At the r2SCAN+rVV10 level, a short-circuited metal-insulator-metal stack (metal: Al(111), insulator: wurtzite AlN(0001)) (8 cation planes thick, fcc Al strained to fit the film, abrupt single-domain model, polarized from bottom to top, with one N vacancy in the outermost layer at the top interface, one per 58 Å², neutral cell, planes counted from the interface that the polarization points away from) (remark: not checked against measurements; an electrode reconstructed) shows a change in band position relative to the Fermi level in cation plane 1 on introducing the defect of -0.02 eV, a change in band position relative to the Fermi level in cation plane 2 on introducing the defect of -0.04 eV, a change in band position relative to the Fermi level in cation plane 3 on introducing the defect of -0.04 eV, a change in band position relative to the Fermi level in cation plane 4 on introducing the defect of -0.06 eV, a change in band position relative to the Fermi level in cation plane 5 on introducing the defect of -0.08 eV and a change in band position relative to the Fermi level in cation plane 6 on introducing the defect of -0.11 eV.